First-principles data

Crystal  Case  Method  Remark  Nearest surface Si distance from adsorbate Co [Å]  Nearest-neighbor distance from adsorbate Co to surface Co [Å]  Nearest surface Co distance from adsorbate C [Å]  Maximum Co–C bond distance in the adsorbate [Å]  Maximum C–O bond distance in the adsorbate [Å]
Co(CO)4(ads) on (Co,Si)-terminated CoSi(100) with CH3(ads) already present at 5.1 nm⁻²  1.17 nm² surface supercell  rev-vdW-DF2  a pose with a barely broken bond is lower; an adsorbed state may be short-lived; it may split as it lands  2.37  2.60  1.81  2.06  1.18